- Ni-Cu compound Ni7Cu5 (P63): r2SCAN compression modulus 188 GPa
- famatinite-type Ga3AlAs4: r2SCAN atomic volume 22.8 Å³/atom
- titanium platinum carbide (Ti3Pt4C2) (R-3m): r2SCAN atomic volume 13.3 Å³/atom
- Bi3Te2S (P-3m1): r2SCAN+rVV10 modulus of rigidity 19 GPa, E-modulus 47 GPa
- copper iridium telluride (CuIrTe2) (Pnnm): r2SCAN+rVV10 ΔE_f -0.04 eV/atom
- tantalum niobium germanide (TaNb2Ge6) (C222): r2SCAN atomic volume 16.1 Å³/atom
- tungsten iridium zinc carbide (W3Ir2ZnC) (Fd-3m), (100) face: PBEsol E_surf 2.56 J/m²
- Ba8Bi4Rh3IrO20 (P1): r2SCAN+rVV10 magnetic moment 0.00 Bohr magnetons per atom